Simulation summary

AgGaSeTe in Cc by PW91 (remark: doubtful: the gap is so narrow that the bands may be inverted) => mean electron effective mass 0.04 m_e
SnSiC2 in P3m1 by GGA-PBEsol => mean electron effective mass 0.33 m_e
Zn2SeTe, two-dimensional crystal, at the lattice parameters of Sn2SeTe by GGA-PBEsol (remark: doubtful: a control may not isolate what it is meant to, or may not be quite as described) => mean electron effective mass 0.36 m_e
W2Mo2STe7 in Pm, +2% uniaxial strain along [100] by DFT-LDA => mean electron effective mass 0.65 m_e
HgZn3S4 in P3m1, +1.12% shear strain between [1-100] and [11-20] by WC => mean electron effective mass 0.13 m_e
2H-carborundum, ε_biax = -1.5% in the (0001) plane by r²SCAN => mean electron effective mass 0.35 m_e; vs experimental value: unstrained SiC (phase not stated): electron mass = 0.6 m_e
InGa2P3 in P3m1 by GGA-PBEsol => mean electron effective mass 0.16 m_e
GeZnO2 in P4mm by rev-vdW-DF2 => mean electron effective mass 0.88 m_e
SrAl2ZrO6 in R32 by GGA-PBEsol => mean electron effective mass 1.50 m_e
hexagonal lanthanum sesquioxide, uniaxial strain ∥ [1-100]: -1% by GGA-PBE (remark: doubtful) => mean electron effective mass 1.49 m_e
Li4Ti2PbSiO10 in P-4m2, at the lattice parameters of Li4Ti2SiGeO10 by WC => mean electron effective mass 2.54 m_e
Sc3Ga2AlN6 in Cm by GGA-PBE => mean electron effective mass 0.31 m_e
BaCaSn2O6 in P4/mmm, on the lattice of BaPbSn2O6 by r²SCAN => mean electron effective mass 0.21 m_e
In2GaAlO6 in R3 by RPBE => mean electron effective mass 0.23 m_e
Sn4S7Se in R3m by GGA-PBEsol => mean electron effective mass 0.39 m_e
stannite CZGeS in I-42m by GGA-PBEsol => mean electron effective mass 0.10 m_e